At the detailed balance with unit sticking on r2SCAN+rVV10//rev-vdW-DF2 level, WOBr₃/W(110) (remark: the same calculation in rev-vdW-DF2 missed its lab check on binding energies; a bond is so stretched that an adsorbate may be little more than its pieces; some starts fell apart, so it may be short-lived) shows a common logarithm of the desorption rate coefficient k_des in s⁻¹ at 200 °C of -41.4, a common logarithm of the desorption rate coefficient k_des in s⁻¹ at 300 °C of -30.9 and a common logarithm of the desorption rate coefficient k_des in s⁻¹ at 400 °C of -23.5.